DFT results

At the HISS level, a copper dopant on a silicon site (Cu_Si) in α-quartz silicon(IV) oxide (total magnetic moment 2 μB for q = -1 and 1 μB for q = -2) (remark: such values missed their lab check) shows a vertical emission energy if radiative (electron capture at charge -1) of 3.06 eV, a vertical photoionization energy (electron release from charge -2) of 5.33 eV, a vertical emission energy if radiative (hole capture at charge -2) of 3.64 eV and a vertical photoionization energy (hole release from charge -1) of 5.91 eV.